Computed values

[PBE] BaLaAu2 (space group Fm-3m), (331) surface: surface energy per unit area = 0.50 J/m^2
[RPBE] LaRhCuSn2 (space group P4/nmm), (112) surface: DFT-RPBE adsorption energy E_ads of H = -0.44 eV
[HSE06] RbYTe2 (space group P63/mmc): computed electronic band gap = 2.04 eV
[r2SCAN] Pt3Ga5Si (space group P3m1): average volume per atom = 17.1 Å³ per atom
[r2SCAN+rVV10] BaOsO5 (space group P4), spin polarization neglected: formation energy per atom = -1.68 eV atom⁻¹
[HSE06 defect energies in mass action] 4H-SiC sample with 10^17.5 aluminum impurity atoms per cubic centimeter, grown at an anion share of 1 and a temperature of 1450 °C (remark: an upper limit): base-10 logarithm of the compensating charge per cubic centimeter = 12
[r2SCAN+rVV10] BaGe (space group Cmcm): magnetization M = 0.00 μ_B/atom
[r2SCAN] Zr2SnH3 (space group P-3m1): computed electronic band gap = 0.00 eV
[PBEsol] Heusler Rh2CuSn (space group Fm-3m): computed electronic band gap = 0.00 eV
[HSE06 defect energies with mass action] Nb-doped (10^20.6 cm⁻³) WS2 alloyed with 20% MoS2 and grown at 1000 °C with an anion share of 0.8 (remark: in holes, at the solubility limit): doping limit in cm⁻³ (log10) = 20.58
[VASP (PBE)] As in +3.5% strained Si(001) in the presence of Ga (Δμ = −0.65 eV): γ = 1.21 J/m^2, clearing chemical potential = -0.443 eV, absolute chemical potential offset from the nearest phase boundary = 0.21 eV, segregation energy ΔE_seg = -1.37 eV
[r2SCAN] MgPt2Au (space group P2/m): average volume per atom = 15.9 Å³ per atom